DFT results

cubic carbon (space group No. 227), vacancy, charge -2, spin 1, about C3v symmetry, nucleus: C with 4 C at 1.49 to 1.55 Å, 1.49 Å from the atom with the most spin, mean of 3 alike
functional: DFT-HSE06
¹³C Fermi contact term a: -10.2 MHz
anisotropic ¹³C HFC A_aniso (A∥ = A_iso + 2A_aniso): 0.66 MHz
N↑ − N↓ in the atom's Voronoi cell: -0.007 electrons
site-projected net spin of s character (PAW sphere): -0.003 electrons
p-orbital spin population in the atom's PAW sphere: -0.013 electrons

3C-carborundum, C-site O adjacent to a vacant Si site, 3C polytype, charge +1, spin 3/2, about C3v symmetry, nucleus: C with 4 Si at 1.88 to 1.89 Å, 2.91 Å from the atom with the most spin, mean of 3 alike
functional: r²SCAN on HSE06 geometries
remark: a state with opposed spins is lower; not HSE06's ground state; in a test radical the isotropic part was over 25% off the all-electron value
¹³C Fermi contact term a: 6.92 MHz
anisotropic ¹³C HFC A_aniso (A∥ = A_iso + 2A_aniso): 1.79 MHz

β-gallium sesquioxide, O-site C adjacent to a vacant O site, charge +1, spin 1/2, on the O site with 3 Ga at a mean 1.91 Å and the O site with 4 Ga at a mean 2.01 Å, about Cs symmetry, nucleus: C with 3 Ga at 1.91 to 1.94 Å, part of the defect and with the most spin
functional: PBEsol on HSE06 geometries
remark: this charge is never the stable one
¹³C Fermi contact term a: 103 MHz
anisotropic ¹³C HFC A_aniso (A∥ = A_iso + 2A_aniso): 65.1 MHz
N↑ − N↓ in the atom's Voronoi cell: 0.785 electrons

elemental silicon, C interstitial adjacent to the N interstitial, charge 0, spin 1/2, about Cs symmetry, nucleus: C with 3 Si at 1.79 to 1.84 Å, part of the defect and with the most spin
functional: DFT-HSE06
¹³C Fermi contact term a: 51.0 MHz
anisotropic ¹³C HFC A_aniso (A∥ = A_iso + 2A_aniso): 49.1 MHz
N↑ − N↓ in the atom's Voronoi cell: 0.566 electrons
site-projected net spin of s character (PAW sphere): 0.017 electrons
p-orbital spin population in the atom's PAW sphere: 0.279 electrons

alpha-quartz SiO2 (space group P3221), C on Si's site next to Ge on Si's site, charge -1, spin 1/2, about C1 symmetry, nucleus: C with 4 O at 1.32 to 1.42 Å, part of the defect, 2.9 Å from the atom with the most spin
functional: DD-PBE0 on HSE06 geometries
remark: this charge is never the stable one
¹³C Fermi contact term a: -8.96 MHz
anisotropic ¹³C HFC A_aniso (A∥ = A_iso + 2A_aniso): 1.39 MHz
N↑ − N↓ in the atom's Voronoi cell: 0.002 electrons

beta-trisilicon tetranitride, Si-site Al adjacent to N-site C, charge +1, spin 1/2, on the N site with 3 Si at a mean 1.73 Å, about C1 symmetry, nucleus: C with 1 N at 1.54 Å, 2 Si at 1.93 Å and 1 Al at 2.26 Å, part of the defect and with the most spin
functional: PBEsol on HSE06 geometries
¹³C Fermi contact term a: 46.6 MHz
anisotropic ¹³C HFC A_aniso (A∥ = A_iso + 2A_aniso): 49.1 MHz
N↑ − N↓ in the atom's Voronoi cell: 0.495 electrons

m-zirconium(IV) oxide, O-site C, charge +1, spin 1/2, on the O site with 3 Zr at a mean 2.09 Å, about C1 symmetry, nucleus: C with 1 O at 1.38 Å and 3 Zr at 2.28 to 2.50 Å, part of the defect and with the most spin
functional: DD-PBE0 on HSE06 geometries
remark: this charge is never the stable one
¹³C Fermi contact term a: 53.9 MHz
anisotropic ¹³C HFC A_aniso (A∥ = A_iso + 2A_aniso): 57.4 MHz
N↑ − N↓ in the atom's Voronoi cell: 0.616 electrons